Relaxed structures from a DFT study of Ga on Si's site at the perfect 60° dislocation in Si (Fd-3m)

They can include metastable forms and reference structures, such as a clean host or a free molecule. Learned potentials proposed many of the starting structures, and made any amorphous part.

The defect in the dipole's cell (GaSi575, charge +1), relaxed in r2SCAN:
576
Lattice="18.2425 -18.9558 -1.0481 21.6862 18.9558 0.6063 0 0 15.3992" pbc="T T T"
Si 23.824 -0.406 -0.181
Si 25.966 0.436 -0.189
Si 17.626 -2.761 -0.066
Si 19.817 -16.202 0.007
Si 22.102 -15.404 0.02
Si 20.052 -6.721 0.047
Si 22.265 -5.925 0.047
Si 15.473 -3.596 0.001
Si 22.11 -3.557 -0.036
Si 24.322 -2.743 -0.017
Si 15.476 -15.431 0.059
Si 15.634 -13.081 0.132
Si 22.27 -13.036 0.07
Si 17.84 -12.251 0.085
Si 24.543 -12.274 0.11
Si 17.891 -9.89 0.104
Si 24.592 -9.882 0.107
Si 20.102 -9.086 0.079
Si 13.499 -6.833 0.142
Si 26.859 -6.661 0.121
Si 15.642 -5.95 0.081
Ga 29.11 -3.287 0.137
Si 11.298 -3.173 0.139
Si 13.538 -9.151 0.171
Si 26.843 -9.079 0.167
Si 29.103 -5.776 0.185
Si 11.338 -9.883 0.341
Si 10.893 -0.925 0.327
Si 31.56 -2.62 0.359
Si 32.256 -0.334 0.446
Si 9.128 -6.138 0.478
Si 38.793 -0.425 0.51
Si 34.511 0.404 0.514
Si 6.913 -6.782 0.604
Si 9.145 -3.854 0.59
Si 34.946 2.734 0.724
Si 4.995 -2.742 0.755
Si 30.787 3.837 0.888
Si 33.02 6.768 0.875
Si 5.436 -0.407 0.967
Si 7.709 0.315 1.036
Si 1.141 0.41 0.97
Si 30.805 6.121 1.002
Si 8.399 2.623 1.132
Si 28.596 9.869 1.139
Si 29.038 0.894 1.154
Si 28.637 3.145 1.341
Si 10.842 3.293 1.341
Si 10.84 5.745 1.296
Si 26.437 6.817 1.338
Si 13.084 9.058 1.315
Si 26.396 9.136 1.309
Si 24.301 13.07 1.347
Si 17.674 5.912 1.435
Si 24.292 5.936 1.401
Si 13.094 6.634 1.36
Si 19.887 6.709 1.434
Si 19.833 9.074 1.402
Si 15.34 9.862 1.374
Si 22.045 9.879 1.377
Si 22.095 12.24 1.395
Si 15.385 12.258 1.371
Si 17.66 13.02 1.411
Si 24.462 15.422 1.42
Si 15.622 2.725 1.496
Si 22.31 2.745 1.548
Si 17.833 3.546 1.518
Si 24.462 3.584 1.482
Si 17.832 15.39 1.461
Si 20.117 16.187 1.473
Si 13.976 -0.453 1.672
Si 20.539 -0.413 1.727
Si 16.116 0.389 1.661
Si 22.719 0.402 1.735
Si 27.169 -0.302 1.775
Si 18.75 -15.401 1.942
Si 18.754 -3.567 1.875
Si 14.375 -2.803 1.919
Si 20.941 -2.762 1.866
Si 16.514 -16.24 1.966
Si 18.927 -13.04 2.001
Si 21.165 -12.239 1.995
Si 21.221 -9.869 2.005
Si 16.795 -9.098 2.033
Si 23.458 -9.079 2.02
Si 16.738 -6.743 2.008
Si 23.428 -6.697 1.983
Si 18.924 -5.929 1.963
Si 25.662 -5.88 2.015
Si 12.361 -3.905 2.044
Si 25.544 -3.49 1.955
Si 27.768 -2.6 2.013
Si 14.571 -12.264 2.063
Si 14.61 -9.926 2.093
Si 27.975 -9.922 2.109
Si 30.224 -6.637 2.125
Si 12.435 -6.187 2.118
Si 32.512 -5.878 2.242
Si 10.235 -9.161 2.302
Si 32.657 -3.487 2.274
Si 31.171 0.7 2.256
Si 10.229 -6.862 2.365
Si 34.994 -2.768 2.354
Si 35.502 -0.433 2.436
Si 8.128 -2.946 2.547
Si 37.767 0.377 2.453
Si 5.865 -5.96 2.55
Si 5.942 -3.635 2.651
Si 33.946 3.612 2.662
Si 10.847 -0.892 2.772
Si 31.743 2.926 2.756
Si 34.051 5.941 2.773
Si 2.189 -0.396 2.897
Si 4.476 0.407 2.934
Si 8.569 -0.664 2.957
Si 4.951 2.744 2.994
Si 29.714 6.828 2.974
Si 29.696 9.129 3.037
Si 7.298 3.467 3.059
Si 7.419 5.857 3.092
Si 27.548 6.044 3.246
Si 9.708 6.6 3.197
Si 11.967 9.895 3.229
Si 25.307 9.936 3.226
Si 12.148 2.627 3.321
Si 14.284 5.876 3.307
Si 16.519 6.691 3.347
Si 23.189 6.729 3.323
Si 16.478 9.072 3.309
Si 23.133 9.084 3.296
Si 18.717 9.859 3.326
Si 18.77 12.229 3.334
Si 25.345 12.263 3.26
Si 21.011 13.03 3.329
Si 25.551 2.802 3.432
Si 14.397 3.494 3.385
Si 27.647 3.72 3.37
Si 21.004 5.916 3.367
Si 21.192 15.392 3.389
Si 23.435 16.222 3.371
Si 12.691 0.309 3.5
Si 18.992 2.747 3.465
Si 21.179 3.556 3.452
Si 17.221 -0.422 3.629
Si 19.387 0.399 3.623
Si 23.923 -0.392 3.685
Si 26.086 0.499 3.688
Si 15.484 -3.6 3.846
Si 22.1 -3.553 3.818
Si 17.634 -2.766 3.79
Si 24.313 -2.744 3.837
Si 19.818 -16.197 3.858
Si 15.456 -15.436 3.895
Si 22.1 -15.394 3.869
Si 22.271 -13.028 3.919
Si 17.836 -12.254 3.932
Si 20.101 -9.087 3.927
Si 20.052 -6.72 3.894
Si 15.641 -5.956 3.937
Si 22.266 -5.922 3.893
Si 11.22 -2.992 3.851
Si 15.626 -13.081 3.971
Si 24.544 -12.265 3.957
Si 17.888 -9.892 3.952
Si 24.594 -9.872 3.954
Si 13.542 -9.183 4.05
Si 26.85 -9.073 4.013
Si 13.512 -6.873 4.046
Si 26.841 -6.648 3.965
Si 29.091 -5.76 4.021
Si 29.061 -3.306 3.978
Si 11.335 -9.907 4.197
Si 31.499 -2.649 4.178
Si 32.055 -0.313 4.202
Si 9.138 -6.092 4.315
Si 34.397 0.402 4.321
Si 6.923 -6.755 4.446
Si 9.137 -3.795 4.414
Si 38.806 -0.43 4.366
Si 5.019 -2.744 4.621
Si 34.914 2.728 4.556
Si 33.01 6.742 4.733
Si 1.132 0.417 4.816
Si 30.797 3.78 4.761
Si 5.536 -0.419 4.857
Si 30.796 6.077 4.864
Si 7.879 0.294 4.974
Si 8.432 2.629 4.993
Si 28.599 9.893 4.982
Si 26.424 6.858 5.133
Si 26.393 9.169 5.13
Si 10.857 3.3 5.2
Si 10.847 5.748 5.15
Si 24.291 5.947 5.247
Si 13.099 6.632 5.215
Si 13.088 9.052 5.168
Si 15.342 9.86 5.226
Si 22.045 9.88 5.228
Si 22.096 12.242 5.247
Si 15.388 12.254 5.219
Si 24.308 13.066 5.209
Si 15.611 2.725 5.343
Si 28.714 2.975 5.328
Si 24.448 3.594 5.34
Si 17.67 5.909 5.287
Si 19.884 6.706 5.288
Si 19.833 9.073 5.253
Si 17.663 13.015 5.263
Si 17.845 15.382 5.316
Si 24.477 15.421 5.283
Si 20.123 16.183 5.325
Si 22.301 2.751 5.392
Si 17.828 3.54 5.368
Si 13.842 -0.499 5.495
Si 16.011 0.377 5.497
Si 20.548 -0.413 5.558
Si 22.714 0.407 5.551
Si 18.753 -3.571 5.731
Si 20.937 -2.762 5.719
Si 27.24 -0.326 5.678
Si 16.499 -16.236 5.808
Si 18.742 -15.404 5.791
Si 21.163 -12.242 5.846
Si 23.418 -6.703 5.834
Si 18.931 -5.931 5.814
Si 12.288 -3.737 5.806
Si 25.539 -3.507 5.793
Si 14.376 -2.808 5.757
Si 18.922 -13.043 5.851
Si 14.588 -12.278 5.919
Si 21.217 -9.872 5.855
Si 16.8 -9.097 5.884
Si 23.456 -9.084 5.871
Si 16.746 -6.741 5.859
Si 12.387 -6.062 5.934
Si 25.654 -5.891 5.872
Si 27.792 -2.645 5.863
Si 14.627 -9.951 5.953
Si 27.974 -9.915 5.959
Si 30.223 -6.611 5.978
Si 10.238 -9.144 6.142
Si 32.514 -5.872 6.087
Si 32.632 -3.48 6.118
Si 10.221 -6.842 6.204
Si 34.982 -2.76 6.186
Si 35.457 -0.422 6.245
Si 31.365 0.645 6.219
Si 37.744 0.381 6.283
Si 5.883 -5.956 6.406
Si 8.19 -2.946 6.421
Si 29.086 0.875 6.407
Si 5.988 -3.626 6.514
Si 33.989 3.62 6.526
Si 31.802 2.928 6.631
Si 34.067 5.945 6.629
Si 2.171 -0.392 6.729
Si 4.438 0.419 6.745
Si 4.95 2.75 6.835
Si 29.705 6.848 6.814
Si 8.771 -0.721 6.914
Si 7.298 3.483 6.899
Si 7.418 5.869 6.937
Si 29.699 9.147 6.877
Si 9.708 6.608 7.045
Si 27.575 3.889 7.135
Si 27.499 6.171 7.062
Si 23.139 9.089 7.148
Si 11.963 9.908 7.069
Si 25.325 9.912 7.087
Si 25.363 12.25 7.116
Si 12.151 2.595 7.181
Si 14.394 3.483 7.24
Si 14.282 5.866 7.161
Si 21.011 5.915 7.218
Si 16.515 6.687 7.198
Si 23.196 6.736 7.174
Si 16.477 9.068 7.16
Si 18.715 9.856 7.177
Si 18.768 12.225 7.186
Si 21.007 13.026 7.18
Si 21.188 15.388 7.241
Si 23.423 16.225 7.215
Si 18.994 2.747 7.315
Si 25.559 2.789 7.263
Si 21.181 3.553 7.306
Si 17.218 -0.418 7.444
Si 12.754 0.283 7.424
Si 23.82 -0.405 7.518
Si 19.396 0.399 7.454
Si 25.961 0.438 7.509
Si 17.621 -2.761 7.634
Si 19.818 -16.201 7.707
Si 22.104 -15.402 7.719
Si 20.049 -6.722 7.747
Si 22.262 -5.927 7.746
Si 15.47 -3.597 7.701
Si 22.103 -3.56 7.663
Si 24.314 -2.743 7.683
Si 15.47 -15.437 7.758
Si 15.631 -13.085 7.832
Si 22.272 -13.033 7.769
Si 17.838 -12.253 7.785
Si 24.547 -12.269 7.81
Si 17.889 -9.892 7.804
Si 24.594 -9.874 7.807
Si 20.101 -9.087 7.779
Si 13.498 -6.833 7.842
Si 26.843 -6.647 7.821
Si 15.641 -5.95 7.781
Si 29.089 -3.305 7.839
Si 11.299 -3.173 7.838
Si 13.538 -9.152 7.87
Si 26.851 -9.073 7.866
Si 29.097 -5.759 7.885
Si 11.338 -9.883 8.041
Si 31.535 -2.641 8.05
Si 10.893 -0.926 8.027
Si 32.222 -0.331 8.144
Si 9.129 -6.138 8.178
Si 38.792 -0.425 8.209
Si 34.497 0.391 8.213
Si 6.914 -6.782 8.304
Si 9.145 -3.854 8.29
Si 34.937 2.727 8.423
Si 4.997 -2.742 8.454
Si 30.788 3.839 8.588
Si 33.02 6.768 8.575
Si 5.437 -0.407 8.666
Si 7.711 0.315 8.736
Si 1.142 0.411 8.67
Si 30.805 6.123 8.702
Si 8.4 2.624 8.832
Si 28.596 9.869 8.838
Si 29.041 0.908 8.854
Si 28.636 3.156 9.043
Si 10.842 3.293 9.041
Si 10.84 5.746 8.995
Si 26.437 6.818 9.039
Si 13.084 9.062 9.014
Si 26.396 9.136 9.009
Si 24.303 13.07 9.047
Si 17.674 5.912 9.135
Si 24.292 5.939 9.099
Si 13.094 6.635 9.06
Si 19.887 6.708 9.135
Si 19.834 9.073 9.102
Si 15.341 9.862 9.074
Si 22.045 9.879 9.077
Si 22.096 12.24 9.095
Si 15.385 12.258 9.071
Si 17.66 13.02 9.111
Si 24.466 15.421 9.119
Si 15.623 2.723 9.196
Si 22.309 2.745 9.246
Si 17.832 3.546 9.218
Si 24.461 3.587 9.178
Si 17.829 15.389 9.161
Si 20.116 16.187 9.173
Si 13.975 -0.454 9.371
Si 20.536 -0.413 9.425
Si 16.116 0.387 9.362
Si 22.715 0.402 9.435
Si 27.178 -0.3 9.459
Si 18.749 -15.402 9.641
Si 18.749 -3.568 9.573
Si 25.542 -3.497 9.642
Si 14.374 -2.804 9.62
Si 20.935 -2.762 9.563
Si 16.512 -16.24 9.665
Si 18.926 -13.04 9.7
Si 21.165 -12.239 9.694
Si 21.22 -9.87 9.704
Si 16.794 -9.099 9.733
Si 23.458 -9.08 9.722
Si 16.737 -6.744 9.708
Si 23.422 -6.699 9.684
Si 18.923 -5.93 9.664
Si 25.657 -5.883 9.724
Si 12.36 -3.905 9.745
Si 27.788 -2.614 9.696
Si 14.57 -12.264 9.763
Si 14.609 -9.927 9.793
Si 27.973 -9.92 9.812
Si 30.223 -6.617 9.841
Si 12.435 -6.187 9.818
Si 32.515 -5.882 9.946
Si 10.235 -9.161 10.002
Si 32.632 -3.494 9.99
Si 34.983 -2.766 10.047
Si 31.164 0.703 9.968
Si 10.229 -6.862 10.065
Si 35.495 -0.434 10.137
Si 5.866 -5.961 10.25
Si 8.129 -2.946 10.247
Si 37.763 0.377 10.151
Si 5.943 -3.635 10.351
Si 33.946 3.611 10.363
Si 10.848 -0.893 10.473
Si 31.742 2.93 10.458
Si 34.05 5.941 10.473
Si 2.191 -0.396 10.596
Si 4.477 0.408 10.633
Si 8.57 -0.664 10.657
Si 4.952 2.745 10.693
Si 29.713 6.828 10.675
Si 29.696 9.13 10.737
Si 7.298 3.468 10.758
Si 7.419 5.859 10.792
Si 27.548 6.045 10.947
Si 9.709 6.601 10.897
Si 11.962 9.903 10.922
Si 25.308 9.936 10.927
Si 12.149 2.626 11.021
Si 14.285 5.873 11.004
Si 16.519 6.691 11.046
Si 23.19 6.728 11.023
Si 16.478 9.072 11.01
Si 23.134 9.084 10.997
Si 18.718 9.858 11.025
Si 18.771 12.228 11.034
Si 25.345 12.263 10.96
Si 21.011 13.029 11.029
Si 25.554 2.799 11.12
Si 14.398 3.492 11.083
Si 27.648 3.72 11.075
Si 21.005 5.915 11.067
Si 21.196 15.391 11.086
Si 23.438 16.221 11.068
Si 12.692 0.309 11.2
Si 18.993 2.747 11.165
Si 21.18 3.556 11.152
Si 17.221 -0.423 11.328
Si 19.387 0.399 11.323
Si 23.922 -0.392 11.38
Si 26.087 0.498 11.383
Si 15.484 -3.601 11.546
Si 22.1 -3.553 11.506
Si 17.634 -2.766 11.49
Si 24.314 -2.744 11.534
Si 19.818 -16.197 11.557
Si 15.455 -15.436 11.595
Si 22.1 -15.394 11.568
Si 22.271 -13.028 11.618
Si 17.836 -12.255 11.632
Si 20.101 -9.087 11.627
Si 20.052 -6.72 11.594
Si 15.641 -5.956 11.637
Si 22.266 -5.922 11.596
Si 11.22 -2.993 11.552
Si 15.626 -13.081 11.67
Si 24.544 -12.265 11.657
Si 17.888 -9.892 11.652
Si 24.594 -9.872 11.656
Si 13.542 -9.184 11.749
Si 26.85 -9.073 11.717
Si 13.511 -6.873 11.746
Si 26.84 -6.648 11.673
Si 29.09 -5.76 11.741
Si 29.056 -3.305 11.681
Si 11.335 -9.907 11.896
Si 31.495 -2.65 11.9
Si 32.052 -0.314 11.912
Si 9.138 -6.092 12.015
Si 34.396 0.402 12.025
Si 6.923 -6.755 12.146
Si 9.137 -3.795 12.115
Si 38.807 -0.43 12.063
Si 5.019 -2.744 12.321
Si 34.913 2.727 12.257
Si 33.01 6.741 12.433
Si 1.132 0.417 12.513
Si 30.794 3.779 12.464
Si 5.536 -0.419 12.556
Si 30.795 6.076 12.564
Si 7.879 0.294 12.673
Si 8.432 2.629 12.692
Si 28.599 9.893 12.682
Si 10.846 5.748 12.849
Si 26.425 6.857 12.834
Si 26.393 9.168 12.83
Si 10.857 3.3 12.899
Si 24.294 5.942 12.945
Si 13.099 6.63 12.907
Si 13.089 9.051 12.862
Si 15.342 9.861 12.926
Si 22.046 9.879 12.928
Si 22.097 12.241 12.947
Si 15.387 12.255 12.929
Si 24.308 13.066 12.908
Si 15.611 2.725 13.043
Si 28.715 2.966 13.031
Si 24.454 3.587 13.037
Si 17.671 5.908 12.986
Si 19.885 6.706 12.987
Si 19.833 9.073 12.953
Si 17.663 13.015 12.961
Si 17.845 15.381 13.008
Si 24.477 15.421 12.982
Si 20.123 16.183 13.017
Si 22.303 2.75 13.091
Si 17.829 3.54 13.068
Si 13.843 -0.5 13.195
Si 16.012 0.377 13.197
Si 20.551 -0.414 13.257
Si 22.718 0.406 13.252
Si 18.759 -3.57 13.429
Si 20.945 -2.762 13.416
Si 27.228 -0.327 13.361
Si 16.5 -16.236 13.507
Si 18.743 -15.404 13.49
Si 18.923 -13.043 13.55
Si 21.163 -12.242 13.545
Si 23.424 -6.702 13.535
Si 18.932 -5.93 13.515
Si 12.289 -3.737 13.507
Si 25.539 -3.499 13.479
Si 14.377 -2.808 13.457
Si 27.767 -2.624 13.548
Si 14.588 -12.277 13.618
Si 21.218 -9.872 13.554
Si 16.8 -9.097 13.584
Si 23.456 -9.084 13.572
Si 16.747 -6.741 13.558
Si 12.387 -6.062 13.634
Si 25.658 -5.886 13.581
Si 14.627 -9.951 13.653
Si 27.975 -9.918 13.661
Si 30.223 -6.633 13.693
Si 10.238 -9.144 13.842
Si 32.51 -5.866 13.792
Si 32.651 -3.471 13.837
Si 10.221 -6.842 13.904
Si 34.992 -2.763 13.878
Si 35.463 -0.423 13.946
Si 31.365 0.641 13.932
Si 37.747 0.381 13.98
Si 5.882 -5.955 14.105
Si 8.189 -2.946 14.121
Si 29.082 0.86 14.107
Si 5.986 -3.626 14.214
Si 33.988 3.62 14.227
Si 31.802 2.925 14.331
Si 34.068 5.945 14.328
Si 2.17 -0.392 14.427
Si 4.437 0.419 14.443
Si 4.95 2.75 14.534
Si 29.705 6.848 14.514
Si 8.77 -0.721 14.614
Si 7.297 3.482 14.598
Si 7.418 5.867 14.637
Si 29.699 9.147 14.577
Si 9.707 6.607 14.745
Si 27.576 3.886 14.836
Si 27.5 6.168 14.762
Si 23.139 9.086 14.847
Si 11.968 9.898 14.761
Si 25.324 9.912 14.786
Si 25.362 12.25 14.815
Si 12.151 2.596 14.88
Si 14.394 3.484 14.938
Si 14.281 5.868 14.858
Si 21.012 5.914 14.917
Si 16.515 6.687 14.897
Si 23.198 6.731 14.873
Si 16.476 9.067 14.86
Si 18.714 9.857 14.876
Si 18.767 12.226 14.886
Si 21.006 13.027 14.879
Si 21.185 15.388 14.937
Si 23.421 16.225 14.913
Si 18.996 2.746 15.014
Si 25.56 2.784 14.965
Si 21.184 3.553 15.005
Si 17.22 -0.418 15.144
Si 12.754 0.283 15.123
Si 19.399 0.398 15.154
